- WRu7 (P-6m2): r²SCAN compression modulus 336 GPa